DFT results

ZrAsTe (No. 129) by isotropic Eliashberg theory in r2SCAN (remark: relaxed again to a c axis 7% longer than its try's) => superconducting critical temperature T_c from the isotropic Eliashberg equations 0.0 K
AgO (No. 131), spin-orbit: if heavy by isotropic Eliashberg theory in r2SCAN => superconducting critical temperature T_c from the isotropic Eliashberg equations 11.6 K
Rb3Po4O12 (No. 229) by isotropic Eliashberg theory in PBEsol => superconducting critical temperature T_c from the isotropic Eliashberg equations 7.1 K
Ru5Si3 (No. 55), spin-orbit: if heavy by isotropic Eliashberg theory in r2SCAN => superconducting critical temperature T_c from the isotropic Eliashberg equations 4.5 K
Zr2O3 (No. 137) by isotropic Eliashberg theory in r2SCAN => superconducting critical temperature T_c from the isotropic Eliashberg equations 1.7 K
ordered Zr0.75Ti0.25N (No. 12) by isotropic Eliashberg theory in r2SCAN => superconducting critical temperature T_c from the isotropic Eliashberg equations 12.6 K
Sc7O8 (Fm-3m), spin-orbit: if heavy by isotropic Eliashberg theory in r2SCAN => superconducting critical temperature T_c from the isotropic Eliashberg equations 4.2 K
NbZrN (No. 123), spin-orbit: if heavy by isotropic Eliashberg theory in r2SCAN => superconducting critical temperature T_c from the isotropic Eliashberg equations 4.9 K